First-principles data

crystal	space group	functional	bulk modulus [GPa]
Ga9As8N	P1, triclinic	DFT (r2SCAN)	78